{"formula": "baddeleyite (zirconium dioxide)", "case": "O vacancy complexed with Ga on the Zr site, charge 0, spin 1/2, on the O site with 3 Zr at a mean 2.09 Å, about C1 symmetry, nucleus: Zr with 6 O at 2.04 to 2.26 Å, with the most spin", "xc": "r2SCAN on HSE06 geometries", "remark": "hardly checked against measurements for such a metal; this charge is never the stable one; much of the isotropic part may be the PAW potential's error; the isotropic part is numerically unsure by about 3 MHz; the orbital term is left out, and may be large; the isotropic part lacks core polarization; in a test radical the isotropic part was over 25% off the all-electron value", "⁹¹Zr isotropic hyperfine coupling constant [MHz]": -74.6}